Cd2ZnS3 [Imm2] | evGW0 | computed band gap 2.8 eV